First-principles data

SnGeO4 (C2/m), (001) surface, 14.8 Å film | rigid-ion Morse (force field) | surface energy σ: 1.04 J/m^2
MoRu2Si (P4/mmm), (110) surface, 8.1 Å film | r²SCAN | surface energy σ: 2.56 J/m^2
CaAuZn3(1 0 0) surface (I4mm, #107), 4.1 Å thin film | GGA-PBEsol | surface energy σ: 0.98 J/m^2
D019 MoIr3(0001) surface, 4.4 Å thin film | optB88-vdW (remark: doubtful: it includes the strain energy of another functional's geometry) | surface energy σ: 2.92 J/m^2
LiAuS2 (C2/m), (010) surface, 12.4 Å film | PET-OMat-S (machine-learned potential) | surface energy σ: 0.88 J/m^2
Y3Sc2(11-20) surface (R-3m, #166), 5.1 Å thin film | PET-OMat-S (machine-learned potential) | surface energy σ: 1.01 J/m^2
Eu2H3Br(11-20) surface (P-3m1, #164), 4.0 Å thin film | SevenNet-l3i5+D3(BJ) (machine-learned potential) | surface energy σ: 0.60 J/m^2
RuAl2(1 0 1) surface (I4/mmm, #139), 11.7 Å thin film | r²SCAN | surface energy σ: 2.48 J/m^2
Cd5S2Te3 (Imm2), (100) surface, 8.8 Å film | HSE | surface energy σ: 0.24 J/m^2
Au3In2Sb (Cmcm), (010) surface, 7.4 Å film | HSEsol (remark: doubtful: it includes the strain energy of another functional's geometry) | surface energy σ: 0.73 J/m^2
MgY2F8(0 0 1) surface (C2/m, #12), 8.6 Å thin film | WC (remark: doubtful: it includes the strain energy of another functional's geometry) | surface energy σ: 0.66 J/m^2
TiRhP(10-10) surface (P-62m, #189), 10.8 Å thin film | MS-PBEl (remark: doubtful: it includes the strain energy of another functional's geometry) | surface energy σ: 2.34 J/m^2